{"formula": "Si-N bond scission by aqueous H3PO4 in SiF3-NHSi(NH2)3 (a model cluster for Si3N4)", "case": "3 added explicit waters, c(etchant) = 1 mol/L, associative path instead of the lowest path located", "xc": "ωB97M-V/SMD//B3LYP-D4", "remark": "this method missed its lab check; ωB97M-V's Si-N barriers are far below those from measured etch rates", "ΔG‡ at 25 °C (maximum rise in G from the reactants or any prior minimum) [kJ mol⁻¹]": 38.8}
{"formula": "the aqueous cleavage of the Si-N bond of Si(NHSiH3)(OH)2-NHSiH3 (a cluster model of silicon nitride) by H2PO4⁻", "case": "3 further explicit waters, etchant at 1 mol/L, associative path", "xc": "r2SCAN-D4/SMD//B3LYP-D4", "remark": "this method missed its lab check; ωB97M-V's Si-N barriers are far below those from measured etch rates", "ΔG‡ at 25 °C (maximum rise in G from the reactants or any prior minimum) [kJ mol⁻¹]": 50.8, "per-bond log10 TST rate (rate in s⁻¹) for 1 M etchant at T = 25 °C": 3.9}
{"formula": "aqueous-phase scission of the silicon–oxygen bond in Si(OSiH3)(OH)2-OSiH3 (a molecular model for SiO2) by the F⁻ ion", "case": "1 M etchant, no further explicit water, associative path", "xc": "LC-ωPBE-D3(BJ)/SMD//B3LYP-D4", "remark": "this method missed its lab check; with so few waters the barrier may be far off", "ΔG‡ at 25 °C (maximum rise in G from the reactants or any prior minimum) [kJ mol⁻¹]": 46.3, "per-bond log10 TST rate (rate in s⁻¹) for 1 M etchant at T = 25 °C": 4.7}
{"formula": "wet chemical oxidation of the Ge-Sn bond in GeSn (cluster model GeF3-SnH3) by HO2⁻ in water", "case": "with 3 extra water molecules treated explicitly, 1 mol L⁻¹ etchant, oxidation via a multistep mechanism", "xc": "ωB97M-V/SMD//B3LYP-D4", "remark": "this method missed its lab check; another path, with a much lower barrier, may be taken instead; a lower path may exist; probably too high, as this functional overestimates saddles with a long O-O bond", "Gibbs energy of activation at 25 °C taken as the largest increase from the reactants or any preceding minimum on or off the reaction path [kJ mol⁻¹]": 81.8, "per-bond log10 TST rate (rate in s⁻¹) for 1 M etchant at T = 25 °C": -1.5}
{"formula": "the aqueous oxidation of the Ge-Se bond of GeH2(OH)-SeGeH3 (a cluster model of GeSe) by H2O2", "case": "3 further explicit waters, etchant at 1 mol/L, multistep oxidation", "xc": "r2SCAN-D4/SMD//B3LYP-D4", "remark": "this method missed its lab check; B3LYP-D4 and ωB97M-V disagree, so the saddle may be misplaced", "ΔG‡ at 25 °C (maximum rise in G from the reactants or any prior minimum) [kJ mol⁻¹]": 71.6, "per-bond log10 TST rate (rate in s⁻¹) for 1 M etchant at T = 25 °C": 0.2}
{"formula": "Si–O bond-breaking step in the wet etching of SiO2 (modeled by the Si(OSiH3)3-OSiH3 cluster) by aqueous HF with H3PO4", "case": "extra explicit H2O: 3, etchant: 1 mol/L, preassociated, mechanism: associative", "xc": "r2SCAN-D4/SMD//B3LYP-D4", "remark": "this method missed its lab check", "ΔG‡ at 25 °C (maximum rise in G from the reactants or any prior minimum) [kJ mol⁻¹]": 64.5, "log10 of the pseudo-first-order Eyring rate constant per bond in s⁻¹ at 25 °C and 1 mol/L preassociated etchant": 1.5}
{"formula": "the aqueous oxidation of the Ge-Si bond of Ge(SiH3)3-SiH3 (a cluster model of SiGe) by H2O2 with F⁻", "case": "3 further explicit waters, etchant at 1 mol/L, its parts already together, a third alternative to the lowest path found, multistep oxidation", "xc": "LC-ωPBE-D3(BJ)/SMD//B3LYP-D4", "remark": "this method missed its lab check; ωB97M-V's barriers for Ge and SiGe are far above those from measured etch rates", "ΔG‡ at 25 °C (maximum rise in G from the reactants or any prior minimum) [kJ mol⁻¹]": 122.7}
{"formula": "cleavage of the Si–Br bond by water, assisted by HF, in the SiH2(SiH3)–Br cluster model of halogen-etched silicon in aqueous solution", "case": "explicit solvation by 3 further H2O, 1 mol dm⁻³ etchant, by an associative mechanism", "xc": "PBE0-D3(BJ)/SMD//B3LYP-D4", "remark": "this method missed its lab check; another of the molecules may react from a side branch more easily; rough, as its top isn't a saddle", "ΔG‡ at 25 °C (maximum rise in G from the reactants or any prior minimum) [kJ mol⁻¹]": 32.0, "per-bond log10 TST rate (rate in s⁻¹) for 1 M etchant at T = 25 °C": 7.2}